First-principles data

[HSE06] ScHfZn₂ (P4/mmm), neutral antisite Sc on the Zn sublattice, pure-element reservoirs, 32-atom supercell (remark: doubtful: it includes the strain energy of another functional's geometry): defect formation energy = 1.98 eV
[r2SCAN+D3(BJ)] Y₂ZrO₅ (C2/c), neutral Y-site vacancy, pure-element reservoirs, 32-atom supercell: defect formation energy = 14.04 eV
[r2SCAN+rVV10] SrAlVO₅ (C2/c), neutral Sr-site vacancy, pure-element reservoirs, 32-atom supercell (remark: doubtful: it includes the strain energy of another functional's geometry): defect formation energy = 9.78 eV
[vdW-DF3-opt2] La2Rh4Ge3Si (P-4m2), neutral Ge-on-Rh antisite (site 1 of 3), 40-atom cell, from the pure elements (remark: doubtful: it includes the strain energy of another functional's geometry): defect formation energy = 1.39 eV
[PBEsol] Pb₅HgTe₆ (C2/m), neutral Pb-site vacancy (site 3 of 3), pure-element reservoirs, 36-atom supercell (remark: doubtful: the cell's symmetry or starting geometry may have kept it from a lower structure): defect formation energy = 1.78 eV
[vdW-DF2] CsLiMgS₂ (C2/m), neutral Cs-site vacancy, pure-element reservoirs, 30-atom supercell (remark: doubtful: it includes the strain energy of another functional's geometry): defect formation energy = 3.39 eV
[r2SCAN] FeCo₈Ni₃ (P3̄1m), neutral antisite Ni on the Co sublattice (next to 8 Co, 1 Fe and 3 Ni), pure-element reservoirs, 36-atom supercell: defect formation energy = 0.07 eV
[LDA] CaPtPdGa₂ (I4̄m2), neutral Ca-site vacancy, pure-element reservoirs, 25-atom supercell (remark: doubtful: it includes the strain energy of another functional's geometry): defect formation energy = 3.31 eV
[PBEsol] Y2Cu2Ga (C2/m), neutral Y vacancy, 35-atom cell, from the pure elements: defect formation energy = 2.17 eV
[r2SCAN+D3(BJ)-ATM] Li₄Mg₂SiGe (Cmm2), neutral F interstitial defect, pure-element reservoirs, 32-atom supercell: defect formation energy = -3.78 eV
[PET-OMat-S (machine-learned potential)] TiMnCoGa (F4̄3m), neutral antisite Co on the Ti sublattice, pure-element reservoirs, 32-atom supercell: defect formation energy = 1.05 eV
[AM05] TlNiGaF₆ (P312), neutral Li interstitial defect, pure-element reservoirs, 27-atom supercell (remark: doubtful: it includes the strain energy of another functional's geometry): defect formation energy = -1.94 eV
[r2SCAN] Mn₄CrO₈ (C2/m), neutral Mn-site vacancy (site 1 of 3), pure-element reservoirs, 26-atom supercell (remark: not the ground state): defect formation energy = 4.27 eV
[r2SCAN] Y₂Sc₃InN₆ (Pmm2), neutral Sc self-interstitial, pure-element reservoirs, 24-atom supercell: defect formation energy = 4.87 eV
[r2SCAN+SOC] Zr4AlN3 (P63/mmc), neutral N vacancy (site 1 of 2), 48-atom cell, from the pure elements: defect formation energy = 3.75 eV
[MS-B86bl] SrCa2YSe4 (P2/m), neutral Y-on-Ca antisite (site 1 of 2), 32-atom cell, from the pure elements (remark: doubtful: it includes the strain energy of another functional's geometry): defect formation energy = 0.65 eV